crystal & space group & functional & lowest optical phonon at the zone centre (negative if imaginary) [cm⁻¹] \\
\hline
orthorhombic PtAsO2F6 & Cmmm & r2SCAN+D3(BJ) & -150.9 \\